Simulation summary

## low-density a-InGaZnO4 model with ρ = 5.53 g·cm⁻³, O atom (bonded to 1 In and 2 Ga at 1.87 to 2.07 Å), pristine structure from quench run 5
r²SCAN with semicore states results
remark: such values missed their lab check; a learned potential made the glass
nuclear quadrupole coupling constant C_Q of ¹⁷O: 5.28 MHz